Computed values

Q: What does B2GP-PLYP-D3(BJ)//ωB97X-D3(BJ) give for the GeF4⁻ + H2O channel of dissociative attachment to GeF4(OH2) in the gas phase (remark: not checked against measurements)?
A: The thermochemical onset at 0 K is -1.11 eV.

Q: What does r2SCAN-D4//ωB97M-V give for the gas-phase reaction La(NEtMe)3 + H2O → La(NEtMe)2(OH) + HNEtMe (remark: not checked against measurements; the saddle lies below the separated products; the reactants first form a complex; the barrier from the reactants' complex may be much higher)?
A: The single-step enthalpy barrier at 298 K from separated reactants is -82.0 kJ mol⁻¹.

Q: What does HSE06 give for zinc at the indium position in wurtzite InN (using elemental reference phases for the atomic chemical potentials) (remark: an unsure finite-size correction; not checked against measurements)?
A: The defect formation enthalpy with the Fermi energy at midgap is 1.79 eV, the lowest-formation-energy charge state at midgap is -1 e, the energy of formation for net charge 0 with the electron chemical potential at the VBM is 1.85 eV and the energy of formation for net charge -1 with the electron chemical potential at the VBM is 2.13 eV.

Task: estimate the HSE06+rVV10 on r2SCAN+rVV10 geometries result for one Mn atom on free-standing monolayer h-BN with a four-atom hole (one B and its three neighbours) (where it lands, in a periodic sheet of 68 atoms).
Answer: HOMO energy referenced to vacuum at the atom-bearing face -3.45 eV and E_LUMO vs. vacuum level on the side with the atom -2.18 eV

Task: estimate the r2SCAN+rVV10 result for the reaction Mo(NMe2)4 → C8H23MoN4* + H* (by C-H scission; Mo(NMe2)4 = tetrakis(dimethylamido)molybdenum) at a full inhibitor layer of bis(dimethylamino)dimethylsilane (bound by SiMe2(NMe2)2 → SiC6H17N2* + ½ H2; 2.0 per nm²) on bare Mo(110) (1.54 nm² cell) (remark: the inhibitors move aside, over an unknown barrier).
Answer: r‡(C–H) for the reacting atoms 1.82 angstrom, r‡(H–Mo) for the reacting atoms 1.95 angstrom and r‡(C–Mo) for the reacting atoms 3.44 angstrom

Task: estimate the PBEsol + Boltzmann transport with a constant mean free path result for orthorhombic Pd2Ga in Pnma (relaxed using the r2SCAN functional, b the shortest axis and c the longest) (remark: the same calculation in r2SCAN missed its lab check).
Answer: ordinary RH at 295 K (H ∥ a, low-field limit, negative if electron-like) 0.838 ×10⁻¹⁰ m³/C, ordinary Hall effect (OHE) coefficient in a weak b-axis magnetic field at 295 K (negative for electrons) 0.119 ×10⁻¹⁰ m³/C, ordinary part of the weak-field Hall coefficient at 295 K for H//c (RH < 0 if electron-like) 1.15 ×10⁻¹⁰ m³/C and ordinary Hall coefficient R0 in the weak-field limit at 295 K, averaged over directions (negative for electron-like carriers) 0.702 ×10⁻¹⁰ m³/C

Task: estimate the LAK on r2SCAN geometries result for an O atom (bonded to 1 In and 3 Ga at 1.91 to 2.58 Å) in In-Ga-Zn oxide (amorphous, 1:2:1 metal atomic ratio) (melt-quench model no. 3, without defects) (remark: such values missed their lab check; a learned potential made the glass).
Answer: nuclear quadrupole coupling constant C_Q of ¹⁷O 4.62 MHz

Q: What does ωB97X-D3(BJ) give for gaseous TaMe5 (name: pentamethyltantalum)?
A: The q_Hirshfeld(Ta) is 0.73 e, the minimum Hirshfeld partial charge on any one CH3 ligand is -0.15 e and the most positive Hirshfeld partial charge among the CH3 ligands is -0.12 e.